Within r2SCAN on r2SCAN+rVV10 geometries, a surface Co atom (bonded to H and 9 Co, and to Ge of the adsorbate; 0.1 Å above the adsorbate-free surface's top heavy atom; one of 3 alike) beside reacted GeH4 (split into GeH (on Co) and 3 × H (on Co)) on clean Co(0001) surface (coverage 1.19 × 10¹⁴ cm⁻²) (remark: other products may be lower) is found to have a Q_Bader of Co (ground state) of -0.01 e, a Bader charge on Co in the core-hole state, including the charge of the hole of -0.10 e, a ground-state spin moment on the cobalt atom of 1.53 μB and a local spin moment of Co in the presence of the core hole of 0.19 μB.
Within r2SCAN on r2SCAN+rVV10 geometries, a Co atom (bonded to 3 C and N, and to Si of the surface) of intact adsorbed Co(CO)3(NO) on bare CoSi2(111), ending in a Si-Co-Si trilayer (coverage 0.91 per nm²) (remark: at best metastable, as a reacted form is lower) is found to have a Q_Bader of Co (ground state) of 0.53 e, a Bader charge on Co in the core-hole state, including the charge of the hole of 0.41 e and a Bader electrons gained by the adsorbate upon core-hole creation (overestimates the charge transfer) of 0.83.